Computed values

Y2Rh3Sn5 (Cmc21), r2SCAN structure, axes a < c < b
functional: LAK + Boltzmann transport with a constant relaxation time
remark: the same calculation in r2SCAN missed its lab check on Hall coefficients for a constant mean free path; so anisotropic that a polycrystal's value can lie far from the mean
ordinary Hall coefficient for B ∥ a and ω$_{cτ}$ ≪ 1 at 295 K (R$_H$ < 0 for electrons): 5.74 ×10⁻¹⁰ m³/C
ordinary Hall coefficient for B ∥ b and ω$_{cτ}$ ≪ 1 at 295 K (R$_H$ < 0 for electrons): 3.24 ×10⁻¹⁰ m³/C
low-field ordinary Hall coefficient R$_H$ at 295 K for B ∥ c: 6.67 ×10⁻¹⁰ m³/C
direction-averaged ordinary low-field Hall coefficient R$_H$ at 295 K (negative for electrons): 5.22 ×10⁻¹⁰ m³/C

BaZn$_2$Si$_2$ (I4/mmm), r2SCAN-relaxed structure
functional: r2SCAN + spin-orbit coupling + Boltzmann transport with a constant mean free path
remark: the same calculation in r2SCAN missed its lab check; a component's sign depends on the scattering that is assumed
ordinary Hall coefficient for B ∥ a and ω$_{cτ}$ ≪ 1 at 295 K (R$_H$ < 0 for electrons): 8.52 ×10⁻¹⁰ m³/C
low-field ordinary Hall coefficient R$_H$ at 295 K for B ∥ c: 2.49 ×10⁻¹⁰ m³/C
direction-averaged ordinary low-field Hall coefficient R$_H$ at 295 K (negative for electrons): 6.51 ×10⁻¹⁰ m³/C